{"compound": "amorphous SiO2 with 4.1×10¹⁴ OH/cm²", "system": "reaction Mo(cht)(CO)3 → Mo(cht)(CO)2* + CO (Mo(cht)(CO)3 = tricarbonyl(cycloheptatriene)molybdenum) at a full inhibitor layer of acetic acid (bound by AcOH + OH* → C2H3O2* + H2O; 3.4 per nm²), less one molecule per cell,, in-plane cell area 1.45 nm², pressure of the gas 10 Pa", "method": "transition-state theory on rev-vdW-DF2//r2SCAN+rVV10", "remark": "not checked against measurements; from a constrained structure, not a true saddle; one patch of a glass that a learned potential made; the slab has a lower form; with estimated vibrations", "log10(k/s⁻¹) from the adsorbed state at 250 °C": -8.9}